Calculated properties

NaBiS2 in Fdd2, (010) surface, 8.8 Å film
functional: PBE+D3(BJ)
EA: 3.8 eV

ordered NiPS1.5Te1.5 in Cm
functional: rev-vdW-DF2
atomic volume: 22 A^3/atom

Ba2Pb2Zr3NbO12 in I4mm
functional: MACE-MPA-0 (machine-learned potential)
formation energy from the elements: -2.9 eV atom⁻¹

GaAl4P5 in Imm2, (100) surface, 5.8 Å film
functional: DFT (PBEsol)
ionization potential: 5.6 eV

Mo2CuAl5 in P4/mmm
functional: DFT (PBEsol)
N(E) within ~0.4 eV of EF: 0.180 states/eV per atom

In2AlAs2Sb in Imm2, (100) surface, 4.4 Å film
functional: HSE06+D3(BJ)
EA: 3.5 eV

ordered AlP0.2As0.8 in Imm2, (100) facet, d_slab = 4.0 Å
functional: DFT (PBEsol)
ionization potential: 5.7 eV

ordered TaAs0.5P0.5, film with its surfaces parallel to the (010) planes, t_film ≈ 8 Å, surface ∥ parent {100}_tet, Ge replacing the outermost As
functional: DFT-LDA
WF: 4.9 eV

SnPtS4, 2D sheet
functional: DFT (PBE)
ionization potential: 6.1 eV

SnSi2Ge3 in P3m1, Bi substituting for Ge (next to 4 Si), 1 in 12
functional: DFT (PBE)
substitutional energy: 1.1 eV

Cs2HgO2 in I4/mmm, neutral Cs vacancy, under -2% of biaxial strain in the (001) plane, 25-atom cell
functional: DFT (PBE)
average nearest-neighbor outward relaxation at the defect site: 0.256 Å
maximum host-atom displacement Δr_max: 0.267 Å

indium gallium zinc oxide (InGaZnO4) in R3m, lead atom occupying a gallium lattice site (PbGa), 1 out of 4
functional: RPBE
remark: doubtful
M_tot per cell: 0.112 μ_B
max. atomic spin moment ms: 0.028 μ_B

niobium metal (Nb)
functional: DFT (PBEsol)
K0: 182 GPa
experimental value: bulk modulus 171.8 GPa (bcc, single crystal)

ordered Ge1.5Si1.5N4 in R3, neutral nitrogen interstitial (N_i), supercell of 28 atoms
functional: DFT (PBE)
M_tot per cell: 1 μ_B
max. atomic spin moment ms: 0.303 μ_B

ordered PbSe0.75Te0.25 in C2/m, (100) facet, d_slab = 21.4 Å
functional: HSEsol
EA: 4.5 eV

CoCu in Pmmn, (001) facet, d_slab = 5.0 Å
functional: DFT (PBE)
N(E) within ~0.2 eV of EF: 1.045 states/eV per atom
spin polarization P close to the Fermi level: -59.64 %
max. atomic spin moment ms: 1.546 μ_B